Within DFT-r2SCAN, Nb2CrRu [P4/mmm] is found to have a K0 of 237 GPa.